According to r²SCAN, Hf3Fe8Al (space group R3m) has a cell volume per atom of 14.0 Å3/atom. According to r²SCAN, TbHoZn2As2O2 (space group P4mm) has an in-plane (ab) hole effective mass of 0.28 m0 and a hole effective mass along the c axis of 1.8 m0. At the r²SCAN level, intermetallic La₃ScIr₈ (space group R3m, no. 160) shows a La-5d N(E_F) per eV per La atom of 0.27, a La-4f N(E_F) per eV per La atom of 0.027, a Sc-3d N(E_F) per eV per Sc atom of 0.24 and an Ir-5d N(E_F) per eV per Ir atom of 0.41. At the r²SCAN+rVV10 shifted to the HSE06 gap level, C₃₈H₃₀N₂O₂ (space group P1̄, no. 2) shows a refractive index n (λ → ∞) of 1.85, a clamped-ion dielectric permittivity ε(∞) of 3.43, a RI at 589 nm of 1.95, a double refraction at long wavelengths of 0.253, an optical anisotropy Δn (589 nm) of 0.386 and an Abbe's number of 8.3. According to HSE06, Li₈InO₆ (lithium indium oxide) (space group R3̄, no. 148) has a highest O on-site moment magnitude within atom-centered spheres of 0.15 Bohr magnetons. According to r²SCAN, CaCuF₆ (calcium copper fluoride) (space group P1̄, no. 2) has an incompressibility of 42 GPa. At the r²SCAN+U shifted to the HSE06 gap level, CuNiF4 (space group P21/c) shows a direct-transition absorption onset at α = 1 × 10⁴ cm⁻¹ of 4.55 eV, a calculated absorption onset relative to the band gap of 0.10 eV, a direct-transition absorption onset at α = 10 × 10⁴ cm⁻¹ of 6.06 eV, an optical absorption coefficient for vertical transitions at a wavelength of 589 nm of 0.00 per μm and a theoretical maximum power conversion efficiency of a 0.5 μm thick solar cell from direct absorption of 0.0 %. At the r²SCAN level, intermetallic LuNi₄Cd (space group F4̄3m, no. 216) shows a lightness (L*) of 82, an a* of 0.00, a color parameter b* of 14 and a metric chroma C*_ab of 14. At the r²SCAN+rVV10 level, ZrTiS4 (space group P-3m1) shows an average Bader charge of Zr of 2.15 e, an average Bader charge of Ti of 1.89 e and an average Bader charge of S of -1.01 e. According to r²SCAN+rVV10 shifted to the HSE06 gap, NbTeS4 (space group P-1) has a n(589 nm) at 52° from the b axis of 2.53, a n(589 nm) at 40° from the b axis of 2.93 and a refractive index (589 nm, 22° from c) of 3.34. According to r²SCAN with spin–orbit coupling, NaGeAsSe3 (space group P21/m) has a spin splitting ΔE_VB of 0.00 meV, a coefficient α of the SOC-induced valence-band spin splitting of 0.00 eV Å, an energy separation of the spin-split conduction bands of 0.00 meV and a conduction-band spin-splitting constant α of 0.00 eV Å. According to HSE06, Sr4CaAu2O8 (space group I4/mmm) has a calculated min. direct gap of 2.83 eV, a calculated E_g (with SOC) of 2.84 eV and a calculated lowest direct bandgap including spin-orbit interaction of 2.84 eV. At the r²SCAN+rVV10 level, Y₂As (yttrium arsenide) (space group Cmcm, no. 63) shows a bulk resistivity times mean free path along the axis where the product is largest of 34.6 ×10⁻¹⁶ Ω m² and a spin polarisation of the current of 44 %. At the r²SCAN level, intermetallic ScHf₃Co₄ (space group Pmmm, no. 47) shows a 11 component of the elastic stiffness tensor in Voigt notation of 260 GPa, a 12 component of the elastic stiffness tensor in Voigt notation of 84.6 GPa, a 13 component of the elastic stiffness tensor in Voigt notation of 84.2 GPa, a 22 component of the elastic stiffness tensor in Voigt notation of 250 GPa, a 23 component of the elastic stiffness tensor in Voigt notation of 91.9 GPa and a 33 component of the elastic stiffness tensor in Voigt notation of 248 GPa. At the r²SCAN level, intermetallic BaAgSn₃ (space group I4mm, no. 107) shows a spectral reflectance R(λ) at 450 nm of 56 %, a spectral reflectance R(λ) at 550 nm of 57 %, a spectral reflectance R(λ) at 633 nm of 57 % and a spectral reflectance R(λ) at 650 nm of 57 %. According to r²SCAN, ZrAuZnSn (space group Pmmm) has an avg. Im ε_inter for λ from 800 to 2500 nm of 21.